First-principles data

We ran DFT (PBEsol) on Al<sub>2</sub>Ru<sub>2</sub>Sc (I4/mmm, no. 139) and found that its crystallographic density D<sub>x</sub> is 6.80 g/cm^3 and its total density of states (TDOS) at E<sub>F</sub> is 0.49 per eV per atom.

When InZr<sub>2</sub>Sc (P4/mmm, no. 123) is calculated with r2SCAN meta-GGA, the crystallographic density D<sub>x</sub> is 6.35 g/cm^3, the formation energy with respect to competing phases is 39 meV/atom, the cohesive energy of the solid is 4.74 eV per atom and the total density of states (TDOS) at E<sub>F</sub> is 0.90 per eV per atom.

When GeSi<sub>2</sub>C<sub>3</sub> (Cmc2<sub>1</sub>, no. 36) is calculated with r2SCAN meta-GGA, the crystallographic density D<sub>x</sub> is 4.21 g/cm^3, the formation energy with respect to competing phases is 126 meV/atom and the cohesive energy of the solid is 6.08 eV per atom.

When LiAuAl2Te4 (I-4) is calculated with r2SCAN meta-GGA, the crystallographic density D<sub>x</sub> is 5.33 g/cm^3, the formation energy with respect to competing phases is 23 meV/atom and the cohesive energy of the solid is 3.26 eV per atom.

We ran r²SCAN+rVV10 on AuCs<sub>2</sub>Sb (Cmcm, no. 63) and found that its crystallographic density D<sub>x</sub> is 5.97 g/cm^3, its formation energy with respect to competing phases is -35 meV/atom and its cohesive energy of the solid is 2.66 eV per atom.

When Ca<sub>2</sub>BaPN (Cc, no. 9) is calculated with r2SCAN meta-GGA, the crystallographic density D<sub>x</sub> is 3.56 g/cm^3, the formation energy with respect to competing phases is 52 meV/atom and the cohesive energy of the solid is 3.97 eV per atom.

When TaOI<sub>2</sub> (Pmma, no. 51) is calculated with r²SCAN+rVV10, the crystallographic density D<sub>x</sub> is 6.97 g/cm^3, the formation energy with respect to competing phases is -15 meV/atom and the cohesive energy of the solid is 5.00 eV per atom.

We ran r2SCAN meta-GGA on AlCa<sub>3</sub>N (Pm-3m, no. 221) and found that its crystallographic density D<sub>x</sub> is 2.28 g/cm^3, its formation energy with respect to competing phases is 79 meV/atom, its cohesive energy of the solid is 3.52 eV per atom and its total density of states (TDOS) at E<sub>F</sub> is 0.60 per eV per atom.

When NaWO<sub>3</sub>(OH)·H<sub>2</sub>O (P2<sub>1</sub>, no. 4) is calculated with r²SCAN+rVV10, the crystallographic density D<sub>x</sub> is 4.92 g/cm^3 and the cohesive energy of the solid is 4.83 eV per atom.

When GeI<sub>2</sub> (P6<sub>3</sub>mc, no. 186) is calculated with r²SCAN+rVV10, the crystallographic density D<sub>x</sub> is 5.08 g/cm^3, the formation energy with respect to competing phases is -42 meV/atom and the cohesive energy of the solid is 2.63 eV per atom. In the lab, GeI2 (P-3m1) shows a cohesive energy of 2.31 eV per atom (heats of formation).

We ran r²SCAN+rVV10 on Y<sub>2</sub>HS<sub>2</sub> (P4/nmm, no. 129) and found that its crystallographic density D<sub>x</sub> is 4.52 g/cm^3, its formation energy with respect to competing phases is 72 meV/atom, its cohesive energy of the solid is 5.38 eV per atom and its total density of states (TDOS) at E<sub>F</sub> is 0.19 per eV per atom.

When CaLiGe<sub>2</sub> (Pnma, no. 62) is calculated with r²SCAN+rVV10, the crystallographic density D<sub>x</sub> is 3.85 g/cm^3, the formation energy with respect to competing phases is -14 meV/atom, the cohesive energy of the solid is 3.58 eV per atom and the total density of states (TDOS) at E<sub>F</sub> is 0.32 per eV per atom.

When NaKTeS<sub>2</sub> (Cmc2<sub>1</sub>, no. 36) is calculated with r2SCAN meta-GGA, the crystallographic density D<sub>x</sub> is 3.10 g/cm^3 and the cohesive energy of the solid is 2.90 eV per atom.

We ran r2SCAN meta-GGA on GaSi<sub>3</sub>P (R3m, no. 160) and found that its crystallographic density D<sub>x</sub> is 3.04 g/cm^3, its formation energy with respect to competing phases is 20 meV/atom and its cohesive energy of the solid is 4.24 eV per atom.

We ran r2SCAN meta-GGA on NbGe<sub>2</sub> (Fddd, no. 70) and found that its crystallographic density D<sub>x</sub> is 8.08 g/cm^3, its formation energy with respect to competing phases is 38 meV/atom, its cohesive energy of the solid is 5.02 eV per atom and its total density of states (TDOS) at E<sub>F</sub> is 0.34 per eV per atom. When NbGe2 (CrSi2 type, P6222) is measured, the density is 8.295 g/cm³ (X-ray density).

When GaLuLi<sub>2</sub> (Fm-3m, no. 225) is calculated with r2SCAN meta-GGA, the crystallographic density D<sub>x</sub> is 6.38 g/cm^3, the formation energy with respect to competing phases is 82 meV/atom, the cohesive energy of the solid is 2.84 eV per atom and the total density of states (TDOS) at E<sub>F</sub> is 0.17 per eV per atom.

We ran r2SCAN meta-GGA on ScGa3Al2 (P-3m1) and found that its crystallographic density D<sub>x</sub> is 5.10 g/cm^3, its formation energy with respect to competing phases is 24 meV/atom, its cohesive energy of the solid is 3.61 eV per atom and its total density of states (TDOS) at E<sub>F</sub> is 0.39 per eV per atom.

When GaZnCs<sub>3</sub>O<sub>4</sub> (P2<sub>1</sub>2<sub>1</sub>2<sub>1</sub>, no. 19) is calculated with r2SCAN meta-GGA, the crystallographic density D<sub>x</sub> is 5.21 g/cm^3, the formation energy with respect to competing phases is -32 meV/atom and the cohesive energy of the solid is 3.69 eV per atom.

When TiBaS<sub>3</sub> (Cmc2<sub>1</sub>, no. 36) is calculated with r²SCAN+rVV10, the crystallographic density D<sub>x</sub> is 4.09 g/cm^3, the formation energy with respect to competing phases is -26 meV/atom and the cohesive energy of the solid is 5.25 eV per atom.

When BiK<sub>3</sub>S<sub>3</sub> (P2<sub>1</sub>3, no. 198) is calculated with DFT (PBEsol), the crystallographic density D<sub>x</sub> is 3.42 g/cm^3.

We ran r²SCAN+rVV10 on NbLiO<sub>2</sub>F<sub>2</sub> (C2, no. 5) and found that its crystallographic density D<sub>x</sub> is 3.95 g/cm^3 and its cohesive energy of the solid is 5.75 eV per atom.

We ran r2SCAN meta-GGA on Na<sub>3</sub>Al<sub>3</sub>B<sub>4</sub>O<sub>12</sub> (I-43d, no. 220) and found that its crystallographic density D<sub>x</sub> is 2.07 g/cm^3, its formation energy with respect to competing phases is 32 meV/atom and its cohesive energy of the solid is 6.06 eV per atom.

We ran r2SCAN meta-GGA on OsTa (Cmmm, no. 65) and found that its crystallographic density D<sub>x</sub> is 19.26 g/cm^3, its cohesive energy of the solid is 8.38 eV per atom and its total density of states (TDOS) at E<sub>F</sub> is 0.86 per eV per atom.

When AlPS<sub>4</sub> (I222, no. 23) is calculated with r²SCAN+rVV10, the crystallographic density D<sub>x</sub> is 2.11 g/cm^3, the formation energy with respect to competing phases is 10 meV/atom and the cohesive energy of the solid is 3.94 eV per atom.

We ran r²SCAN+rVV10 on VO<sub>5</sub>As (P4/n, no. 85) and found that its crystallographic density D<sub>x</sub> is 4.17 g/cm^3, its formation energy with respect to competing phases is 8 meV/atom and its cohesive energy of the solid is 5.07 eV per atom.

We ran r2SCAN meta-GGA on MgRbAs (P4/nmm, no. 129) and found that its crystallographic density D<sub>x</sub> is 3.57 g/cm^3, its formation energy with respect to competing phases is -116 meV/atom and its cohesive energy of the solid is 2.60 eV per atom.

When Bi<sub>2</sub>InTe (R-3m, no. 166) is calculated with r²SCAN+rVV10, the crystallographic density D<sub>x</sub> is 8.73 g/cm^3, the formation energy with respect to competing phases is 244 meV/atom, the cohesive energy of the solid is 2.55 eV per atom and the total density of states (TDOS) at E<sub>F</sub> is 0.68 per eV per atom.

When Bi<sub>6</sub>SrCs (R-3m, no. 166) is calculated with r2SCAN meta-GGA, the crystallographic density D<sub>x</sub> is 7.95 g/cm^3, the cohesive energy of the solid is 2.32 eV per atom and the total density of states (TDOS) at E<sub>F</sub> is 0.629 per eV per atom.

We ran r²SCAN+rVV10 on ScAgSe<sub>2</sub> (Fd-3m, no. 227) and found that its crystallographic density D<sub>x</sub> is 5.96 g/cm^3 and its cohesive energy of the solid is 4.44 eV per atom. Experiment gives ScAgSe2 (orthorhombic, AgErSe2 type, P212121) a density of 5.33 g/cm³ (X-ray density).

When AlPd<sub>5</sub>CsTe<sub>2</sub> (P4/mmm, no. 123) is calculated with r²SCAN+rVV10, the crystallographic density D<sub>x</sub> is 7.93 g/cm^3, the formation energy with respect to competing phases is -4 meV/atom, the cohesive energy of the solid is 4.20 eV per atom and the total density of states (TDOS) at E<sub>F</sub> is 0.37 per eV per atom.

When Ga<sub>2</sub>PSCl (Pmn2<sub>1</sub>, no. 31) is calculated with r²SCAN+D4, the crystallographic density D<sub>x</sub> is 3.50 g/cm^3 and the formation energy with respect to competing phases is 4 meV/atom.

When RhNa<sub>3</sub>F<sub>6</sub> (Fm-3m, no. 225) is calculated with r²SCAN+rVV10, the crystallographic density D<sub>x</sub> is 3.51 g/cm^3, the formation energy with respect to competing phases is 113 meV/atom and the cohesive energy of the solid is 3.94 eV per atom.